1. V3Cr3Ge2 [Pmm2], +1.5% shear strain between [010] and [001]: PET-OMat-S (machine-learned potential) ΔE vs. the undeformed cell 0.995 meV/atom, τ 1.620 GPa